Compound, Symmetry, System, Theory, Remark, Result
gas-phase reaction La(dmp)3 → La(dmp)2 + dmp, -, dmp: 3-dimethylaminopropyl, a collision-limit estimate on r2SCAN-D4//PBE0-D3(BJ), not checked against measurements; the functionals disagree widely, "log10 k∞ (s⁻¹), upper bound, 200 °C -9.8; log10 k∞ (s⁻¹), upper bound, 300 °C -4.2; log10 k∞ (s⁻¹), upper bound, 400 °C -0.4"
ordered Ge0.25Si0.75, P-4m2, "Be incorporated on the Si sublattice, at the 2g position of the ordered alloy, a site surrounded by 2 Si and 2 Ge atoms at 2.38 Å on average", DD-RSH-CAM, may be too deep; this method missed its lab check, acceptor ionization energy (0/-) 0.18 eV; (0/-) thermodynamic transition level below the conduction band edge 0.71 eV; (-/2-) thermodynamic transition level above the valence band edge 0.44 eV; (-/2-) thermodynamic transition level below the conduction band edge 0.46 eV
perovskite modification of CaTiO3, -, "(001) film clamped to the lattice of SrMoO3, space group Pmn21, pseudocubic axes a ≤ b", r2SCAN+rVV10, "this method missed its lab check; the cell is polar, so this may be a frozen ferroelectric's response; r2SCAN+rVV10 missed a lab check of how strain shifts anatase's soft mode", soft-mode frequency along the a axis 221 1/cm; polar soft-mode frequency ωSM along b 221 1/cm; soft phonon frequency for polarization along c 158 1/cm; Δε_soft/ε_ion along a 0.18; fraction of the b-axis ionic permittivity due to the soft mode 0.18; ratio of the soft-mode dielectric strength to the ionic permittivity along c 0.13
MgO, Fm-3m, "Ag on Mg's site, charge -1, no free-carrier scattering, 1e20 defects/cm³", PBEsol (partly with r2SCAN force constants) + T-matrix and Boltzmann transport, the same calculation in r2SCAN missed its lab check on dopants that give free carriers, average phonon-defect scattering rate at 2 THz due to the mass difference only 1.8 ns⁻¹; average phonon-defect scattering rate at 3 THz due to the mass difference only 22 ns⁻¹; average phonon-defect scattering rate at 4 THz due to the mass difference only 280 ns⁻¹; average phonon-defect scattering rate at 6 THz due to the mass difference only 72 ns⁻¹; average phonon-defect scattering rate at 8 THz due to the mass difference only 27 ns⁻¹; average phonon-defect scattering rate at 12 THz due to the mass difference only 19 ns⁻¹
amorphous indium gallium zinc oxide with an atomic ratio of In:Ga:Zn = 1:4:1, -, "Ga atom (neighbours O at 1.82, 1.83 and 1.91 Å; nearest metal Ga at 3.07 Å; 1.82 Å from the defect) with the most spin in its sphere at an O vacancy (charge +1; the missing O was bonded to 1 Ga and 2 Zn; nearest metals Ga at 1.8 Å, Zn at 2.0 Å, Zn at 2.3 Å, Ga at 3.2 Å and Ga at 3.5 Å)", LAK on r2SCAN geometries, a learned potential made the glass; this form is never the stable one in HSE06, s-orbital spin population in the atom's PAW sphere 0.100 electrons; p-orbital spin population in the atom's PAW sphere 0.098 electrons; nd↑ − nd↓ in the atom's PAW sphere 0.004 electrons
m-hafnia, -, "Al incorporated on the Hf sublattice, net magnetization 1 μB (q = 0), 0 μB (q = -1)", r2SCAN + one-dimensional multiphonon theory with HSE06 coupling, "the same atoms are lower as another defect; the host also self-traps holes; from an extrapolated curve; near or past the s-wave limit, so it only shows fast capture; such values missed their lab check badly, and real capture can be far faster", "direct nonradiative multiphonon hole capture cross section at room temperature, initial charge state -1 1.5e-14 cm²"
unsupported (001) slab of rutile TiO2 (space group P42/mnm) containing 16 cation layers, -, clean surface, one-shot HSE06 on r2SCAN+rVV10 orbitals and geometries, this method missed its lab check; the k-mesh can miss a band edge, average bulk-referenced IP of the two surfaces 6.64 eV
the aqueous equilibrium [Hf(OH)4(H2O)2] + C2H8O7P2 ⇌ [Hf(C2H5O7P2)(OH)(H2O)3] + 2 H2O, -, "ligand, in any protonation state: 1-hydroxyethane-1,1-diphosphonate", ωB97M-V/SMD//B3LYP-D4 with 12 explicit outer waters, "not checked against measurements, and ωB97M-V/SMD's mean absolute error on binding constants is 1.8 log units", log Keq at 25 °C 16.9; ΔG° of reaction at 25 °C -96.5 kJ mol⁻¹
"TiCl4/OH:4H-SiC(0001), with each top-layer Si bonded to a single OH", -, "adsorbed without dissociation, 1.02/nm²", r2SCAN+rVV10, an idealized termination, surface preparation energy (distortion to the adsorption geometry) 0.00 eV; adsorbate contribution to the deformation energy 0.00 eV; ΔE_int of the deformed adsorbate and slab -0.40 eV; adsorption energy contribution from nonlocal vdW correlation -0.30 eV; ZPE change on adsorption 0.01 eV; maximum harmonic frequency of the adsorbate 503 1/cm
amorphous InGaZnO4 generated with a cooling rate of 270 K/ps, -, "Zn atom (bonded to 4 O at 1.93 to 2.01 Å), no defects, quench #8", HSE06 on r2SCAN geometries, such values missed their lab check; a learned potential made the glass, ⁶⁷Zn NQCC (C_Q) 23.2 MHz
"Si(100)-(2×1), with one H on each dimer atom", -, "pyridine adsorbed, 1.18 nm² cell", rev-vdW-DF2//r2SCAN+rVV10, not checked against measurements, E_ads of the molecule (negative = bound) -0.28 eV
the aqueous cleavage of the Sn-O bond of Sn(OH)3-OSn(OH)3 (a cluster model of SnO2) by F⁻, -, "1 further explicit water, etchant at 1 mol/L, a path on which the metal first binds the new group", ωB97M-V/C-PCM//B3LYP-D4, "this method missed its lab check; includes the metal's uptake of water; the metal may hold too few waters; with so few waters the separated reactants lie too high, so the etchant seems too reactive; forms with a further bridge, which can be much lower, were left out", "ΔG(separated reactants → reactant complex) at 25 °C -69.2 kJ mol⁻¹; Gibbs free energy of the first intermediate (bond intact, new non-water ligand on the metal) relative to the separated reactants at 25 °C -114.6 kJ mol⁻¹; G_rel of the 2nd TS (H transfer, 25 °C, reference: reactants at infinite separation) -65.4 kJ mol⁻¹; G(INT2) − G(separated reactants) at 25 °C (bond intact, new non-aqua ligand on the metal) -136.4 kJ mol⁻¹; ΔG‡ for Sn-O bond cleavage via TS3 measured from the separated reactants at 25 °C -60.9 kJ mol⁻¹; ΔGPC relative to isolated reactants (T = 25 °C) -63.8 kJ mol⁻¹"
CH3CH2OH(ads) → CH3CH2O(ads) + H(ads) on Rh(111) at a CO precoverage of 9.9 nm⁻², -, simulation cell of 1.01 nm² in the surface plane, rev-vdW-DF2, -, "O–H distance in the transition state, breaking bond 1.60 angstrom; magnitude of the TS imaginary frequency with the slab atoms held fixed 725 1/cm; Q_ads^TS (Bader, net) -0.12 e; ZPE correction to the forward barrier -0.23 eV"
amorphous SiO2 with 4.1 OH per nm², -, "reaction O-H* + HfI4 → O-HfI3* + HI at a full inhibitor layer of bis(dimethylamino)dimethylsilane (bound by SiMe2(NMe2)2 + H* → SiC4H12N* + C2H7N; 2.1 per nm²), 1.45 nm² cell", rev-vdW-DF2//r2SCAN+rVV10, not checked against measurements; one patch of a glass that a learned potential made; the slab has a lower form, "ETS relative to the separated reactants 0.23 eV; activation energy from the adsorbed state 0.49 eV; increase in TS energy caused by the inhibitor, relative to the uninhibited surface, each at its best site 0.82 eV; reaction energy from the separated reactants to the adsorbed products 0.13 eV; ΔE_rxn (separated reactants → separated products) -0.29 eV"
gold (Au), Fm-3m, "isolated [111] wire in vacuum, 0.77 nm in diameter,, longitudinal transport at 300 K, 19 atoms per period, from projections onto atom-centered spheres", r2SCAN, partly reconstructed from the ideal cut, fraction of the ballistic conductance carried by undercoordinated atoms 90.0 %
cleavage of the Si–Si bond in the Si cluster model Si(SiH3)F2-SiH3 by HCl in water, -, "explicit solvation by 3 extra waters, 1 molar etchant in preassociated form, associative channel", LC-ωPBE-D3(BJ)/SMD//B3LYP-D4, this method missed its lab check; the change with temperature is unreliable, log10 of the pseudo-first-order Eyring rate constant per bond in s⁻¹ at 80 °C and 1 mol/L preassociated etchant -6.9
gas-phase fragmentation of SbOCl3⁺ to O⁺ and neutral SbCl3, -, -, ωB97M-V//ωB97X-D3(BJ), not checked against measurements, ΔE of dissociation at 0 K 5.81 eV
sinoite (disilicon dinitride oxide), -, "pair made of C incorporated on the N sublattice and the H interstitial, charge -1, spin 1/2, about C1 symmetry, nucleus: Si with 1 O at 1.64 Å, 3 N at 1.74 to 1.84 Å and 1 H at 1.80 Å, 1.8 Å from the atom with the most spin", PBEsol on HSE06 geometries, this charge is never the stable one, N↑ − N↓ in the atom's Voronoi cell 0.059 electrons
"wurtzite AlN, 180° domain wall, (21-30) wall plane", -, "IDB* inversion domain boundary, kinks every 2½ unit cells, wall step by motion of these kinks", r2SCAN+rVV10, not checked against measurements; small changes of the gap are unreliable, "calculated bandgap energy (of a single domain, on the supercell's k-mesh) 4.89 eV; calculated bandgap energy (with the walls, on the supercell's k-mesh) 4.77 eV; VBM shift relative to a single domain 0.10 eV; conduction band edge relative to a single domain's -0.02 eV"
hydroxyl-covered β-Ga2O3(010) slab with 5.8 terminal and 5.8 bridging OH per nm² of surface, -, "N atom (in C9H24HfN3; bonded to 2 C and Hf; one of 3 alike) of the adsorbed product of the step O-H* + Hf(NEtMe)4 → O-Hf(NEtMe)3* + HNEtMe, surface coverage 0.73 nm⁻²", HSE06 ΔSCF on r2SCAN+rVV10 geometries, not checked against measurements; the product may have lower forms, binding-energy offset of the N 1s photoemission line from that of N bonded to one Hf and 2 C in Hf(NMeEt)4 gas -1.01 eV
zinc-blende cadmium sulphide, -, Mg interstitial, DD-RSH-CAM + a hydrogenic model with r2SCAN's band mass, a lower state may be missing; this method missed its lab check, (2+/+) thermodynamic transition level above the valence band edge 2.57 eV; (2+/+) thermodynamic transition level below the conduction band edge 0.11 eV; (+/0) thermodynamic transition level above the valence band edge 2.65 eV; donor ionization energy (+/0) 0.03 eV
atomic chlorine adsorbed on Ti5Si3(0001) exposing both Si and Ti atoms, -, -, rev-vdW-DF2, the program warned about an electronic state, ZPE change on adsorption 0.04 eV; Bader net charge Q_ads -0.73 e; change in work function due to adsorption of one adsorbate per 1.44 nm² -0.01 eV; maximum harmonic vibrational wavenumber of the adsorbate 214 1/cm
arsenic substituted for silicon at the (114)[1-10] symmetrical tilt grain boundary in C11b-structured WSi2, -, 1 solute atom per 0.82 nm², RPBE, not checked against measurements, "Rice-Wang change in work of separation per solute atom, solute left in its as-cleaved position (negative if embrittling) -0.29 eV"
Co_6 cluster adsorbed on Co(0001), -, "lowest-energy geometry found, no chemical reaction with the support", r2SCAN+rVV10, "this method missed its lab check; a larger cell may hold a lower, longer shape; the reference is hcp Co, though this method puts fcc lower", E/atom above the bulk metal 0.58 eV